First-principles data

Formula & Space group & System & Theory & Average volume per atom [Å^3/atom] \\
\hline
HfRh₅ & Cmmm & ε_biax = +1% in the (001) plane & hybrid DFT (HSE06) & 14.6 \\
Sn2ZrS4Te2 & P-3m1 & -0.75% uniaxial strain along [11-20] & rev-vdW-DF2 & 25.6 \\